First-principles data

Q: What does r2SCAN give for a Zn atom (bonded to 3 O; to 4 O without the defect; 1.77 Å from the defect) at an O vacancy (charge 0; the missing O was bonded to 1 In and 2 Zn; nearest metals Zn at 1.4 Å, In at 1.7 Å, Zn at 1.8 Å, In at 3.2 Å and Zn at 3.5 Å) in amorphous InGaZnO4 (cooled at 270 K/ps) (remark: such values missed their lab check; a learned potential made the glass; the structure isn't a minimum in HSE06)?
A: The QCC C_Q for Zn-67 is -31.4 MHz and the η (EFG) is 0.88.